Calculated properties

- Fe<sub>4</sub>IrAl<sub>5</sub> (space group P4/mmm, tetragonal), -0.8% biaxial strain in the (001) plane: GGA-PBEsol ε<sub>⊥</sub> (normal to the (001) plane) 0.774 %
- LaH<sub>2</sub>I (space group R-3m, rhombohedral): PET-OMAD-S+D3(BJ) (machine-learned potential) softest optical mode frequency at q = 0 (negative if unstable) 46.42 cm^-1
- ordered MgSi<sub>0.5</sub>Ge<sub>0.5</sub>PAs (space group C2, monoclinic), C2 order with 50% unlike pairs: HSE06 calculated band gap 1.98 eV
- L12 Fe<sub>3</sub>Ga (space group Pm-3m, cubic), +1.5% uniaxial strain along [111]: optPBE-vdW DOS near E<sub>F</sub> (about ±0.2 eV) 0.517 states/eV per atom, avg. Fermi velocity v<sub>F</sub> 2.741 10⁵ m/s, spin polarization P close to the Fermi level -35.27 %, largest single-site spin moment (m<sub>max</sub>) 2.363 μB, ΔE vs. the undeformed cell 2.168 meV/atom, stress along the uniaxial loading direction (positive for tension) 4.003 GPa [lab value: unstrained Fe3Ga (Fm-3m): ordered moment = 1.5 μB (for Fe, 298 K, site A)]
- Y3NiZn2Al3 (space group P-62m): r²SCAN volume per atom 19.5 Å³ per atom
- MgGa<sub>2</sub>Te<sub>4</sub> (space group Ama2, orthorhombic): r²SCAN strong optical absorption onset E<sub>onset</sub> at 10 μm⁻¹ 2.108 eV, reflectance R at λ = 589 nm 30.89 %, n at 589 nm 3.435, extinction coefficient κ (λ = 589 nm) 0.462, n at 193 nm 1.612, extinction coefficient κ (λ = 193 nm) 2.208
- Sr<sub>2</sub>CaGa<sub>2</sub>As<sub>4</sub> (space group C2/m, monoclinic), on the lattice of Sr2CaIn2As4: GGA-PBEsol DOS near E<sub>F</sub> (about ±0.2 eV) 0.119 states/eV per atom
- Ta2Ir (space group I4/mmm): GGA-PBEsol volume per atom 16.5 Å³ per atom
- ordered Cd<sub>0.6</sub>Zn<sub>0.4</sub>Se<sub>0.4</sub>Te<sub>0.6</sub> (space group R3m, rhombohedral), +2.25% shear strain between [1-100] and [0001]: MACE-MPA-0+D3(BJ) (machine-learned potential) ΔE vs. the undeformed cell 0.557 meV/atom, shear stress τ 0.263 GPa
- V<sub>2</sub>CrFe (space group Fm-3m, cubic): GGA-PBEsol DOS near E<sub>F</sub> (about ±0.2 eV) 0.506 states/eV per atom, avg. Fermi velocity v<sub>F</sub> 2.805 10⁵ m/s
- UPO (space group P4/nmm, tetragonal): AM05+U+SOC total magnetic moment per atom 0.57 μB/atom
- Pb<sub>3</sub>Cd<sub>2</sub>Se<sub>5</sub> (space group R-3m, rhombohedral): GGA-PBEsol (remark: doubtful: the gap is so narrow that the bands may be inverted) conduction-band effective mass 0.16 m_e
- Zr<sub>4</sub>P<sub>3</sub>O (space group Cmmm, orthorhombic), +2.4% shear strain between [001] and [010]: r²SCAN average nearest-neighbor distance 2.501 Å, shortest O–neighbor distance in the first coordination shell 2.409 Å, longest center-to-vertex distance in the O coordination polyhedron 2.510 Å
- Co<sub>2</sub>Ag<sub>2</sub>CuRu (space group C2/m, monoclinic): PET-OMat-S (machine-learned potential) volume per atom 14.2 Å³ per atom
- YbSe (space group Pm-3m, cubic), on the lattice of PuSe: GGA-PBEsol average nearest-neighbor distance 3.045 Å, mean bond length between the Yb site and its 8 nearest neighbours 3.045 Å
- ZnGeAs2 (space group Fdd2): HSE06 calculated band gap 1.05 eV [lab value: ZnGeAs2 (I-42d): band gap = 1.15 eV]